DFT results

We ran r²SCAN+rVV10 shifted to the HSE06 gap on K₃TlPa₂Te₆ in C2/m and found that its n (λ = 589 nm, E at 35° to c) is 2.49, its refractive index for 589 nm light polarised at an angle of 6° to the b-axis is 2.82 and its refractive index for 589 nm light polarised at an angle of 49° to the a-axis is 2.94.
When Na₂UO₂Cl₄ in C2/m is calculated with r²SCAN+rVV10 shifted to the HSE06 gap, the refractive index for 589 nm light polarised at an angle of 20° to the a-axis is 1.60, the n (E ∥ b, λ = 589 nm) is 1.63 and the n (λ = 589 nm, E at 36° to c) is 1.66.